Calculated properties

Task: estimate the LDA result for the (100) surface of SrRhCoSi2 [I-4m2] (8.0 Å film).
Answer: work function Φ 4.1 eV

Q: What does HSEsol give for the C_i^{×} defect in IrRh3Ge4 [No. 6] (32-site supercell)?
A: The DOS within ~0.4 eV of EF is 0.183 states/eV per atom.

Q: What does DD-RSH-CAM give for the V_Mg^{×} defect (site 3 of 3) in MoMg3O6 [No. 146] (70-site supercell)?
A: The calculated largest eigenvalue gap in the neighborhood of the Fermi level is 2.565 eV, the calculated energy gap between occupied and unoccupied states is 1.653 eV, the net magnetic moment of the simulation cell (spin only) is 2 μB and the largest single-site spin moment (m_max) is 0.631 μB.

Task: estimate the vdW-DF-cx result for the (10-10) surface of HfN (hafnium nitride) [No. 194] (slab thickness = 10.8 Å) (remark: doubtful: it includes the strain energy of another functional's geometry).
Answer: surface energy γ 2.7 J m-2

Q: What does HSE06 give for the Ga_In defect (12-fold site) in In5ZnCa [No. 123] (sublattice concentration 1/20)?
A: The energy of substitution is 0.2 eV.

Task: estimate the PBEsol result for a slab cut parallel to the (10-10) plane of CuSe2 (copper diselenide) (approximately 10 Å thick, with S on the outermost Se sites).
Answer: calculated bandgap energy 0.0 eV

Q: What does PBEsol give for FePd2Ni6 [C2/m] (remark: without LO-TO splitting)?
A: The highest Γ-point phonon frequency is 272 1/cm.

Q: What does LDA give for the (010) surface of Zn4MgSe4Te [No. 44] (slab thickness = 8.2 Å)?
A: The calculated minimum direct band gap is 1.787 eV.